crystal & case & theory & remark & result \\
\hline
F-Si(100)(2×1) with one Si-F bond on each dimer atom & one impact of a neutral 50 eV Ar atom, incident at 55° from the normal, on a line that passes 1.84 Å from F 1.5 Å above the top and 1.23 Å from F 1.5 Å above the top, slab at 0 K & r²SCAN molecular dynamics & one trajectory, not a mean & greatest depth of the Ar (below the host's highest atom, negative above it) 0.97 Å; closest approach of the projectile to any F atom 1.56 Å; closest approach of the projectile to any Si atom 1.59 Å; greatest recoil energy of any of the slab's Si atoms 7.18 eV; greatest recoil energy of any of the slab's F atoms 11.97 eV \\
β-Si3N4(0001) with 6.0 NH2 and 6.0 NH per nm², after adding 2.7 HCl per nm² & one impact of a neutral 50 eV Ar atom, incident along the normal, on a line that passes 1.67 Å from Cl 1.9 Å above the top and 1.51 Å from H 0.5 Å above the top, slab at 0 K & r²SCAN molecular dynamics & one trajectory, not a mean & greatest depth of the Ar (below the host's highest atom, negative above it) 2.66 Å; closest approach of the projectile to any Cl atom 1.93 Å; closest approach of the projectile to any H atom 1.43 Å; closest approach of the projectile to any N atom 1.78 Å; closest approach of the projectile to any Si atom 1.83 Å; greatest recoil energy of any of the slab's Si atoms 2.29 eV \\
fluorinated monoclinic HfO2(-111) surface with 18.3 F atoms per nm² & one impact of a neutral 50 eV Ar atom, incident at 75° from the normal, on a line that passes 1.62 Å from F 0.6 Å above the top and 1.93 Å from F 1.8 Å above the top, slab at 0 K & r²SCAN molecular dynamics & one trajectory, not a mean & greatest depth of the Ar (below the host's highest atom, negative above it) -2.30 Å; closest approach of the projectile to any F atom 1.64 Å; closest approach of the projectile to any Hf atom 2.84 Å; closest approach of the projectile to any O atom 2.44 Å; greatest recoil energy of any of the slab's O atoms 1.47 eV; greatest recoil energy of any of the slab's Hf atoms 0.41 eV \\
Cl-covered Si0.5Ge0.5(100)(2×1) (two Cl per dimer, one on each atom) & one impact of a neutral 35 eV Ar atom, normal incidence, aimed 0.1 Å from the middle of the widest gap between the top atoms, path passing 1.85 Å from Ge 1.2 Å below the top and 0.23 Å from Ge 2.5 Å below the top, slab at 0 K & r²SCAN molecular dynamics & the slab is thin for this impact; one trajectory, not a mean & greatest depth of the Ar (below the host's highest atom, negative above it) 1.29 Å \\
bare α-quartz SiO2(0001), closed by siloxane bridges & one impact of a neutral 50 eV Ar atom, incident along the normal, aimed at a point 0.1 Å from the highest Si atom, on a line that passes 1.57 Å from O at the top and 1.51 Å from O 0.1 Å below the top, slab at 0 K & r²SCAN molecular dynamics & one trajectory, not a mean & greatest depth of the Ar (below the host's highest atom, negative above it) -0.45 Å; closest approach of the projectile to any O atom 1.80 Å; closest approach of the projectile to any Si atom 1.35 Å; greatest recoil energy of any of the slab's Si atoms 14.68 eV; greatest recoil energy of any of the slab's O atoms 16.43 eV \\
(110) face of tungsten, initially clean, with 14.2 F per nm² added & one impact of a neutral 15 eV Ar atom, incident along the normal, aimed at a point 0.1 Å from the middle of the widest gap between the top atoms, on a line that passes 1.92 Å from F 1.6 Å above the top and 1.74 Å from F 1.2 Å above the top, slab at 0 K & r²SCAN molecular dynamics & one trajectory, not a mean & greatest depth of the Ar (below the host's highest atom, negative above it) -1.40 Å; closest approach of the projectile to any F atom 2.03 Å; closest approach of the projectile to any W atom 1.84 Å; greatest recoil energy of any of the slab's W atoms 2.60 eV; greatest recoil energy of any of the slab's F atoms 1.63 eV \\
monolayer of WS2 & one impact of a neutral 15 eV Ar atom, incident along the normal, on a line that passes 0.49 Å from S at the top and 1.42 Å from W 1.6 Å below the top, slab at 0 K & r²SCAN molecular dynamics & one trajectory, not a mean & greatest depth of the Ar (below the host's highest atom, negative above it) -1.12 Å; closest approach of the projectile to any S atom 1.83 Å; closest approach of the projectile to any W atom 2.95 Å; greatest recoil energy of any of the slab's S atoms 4.32 eV; greatest recoil energy of any of the slab's W atoms 2.17 eV \\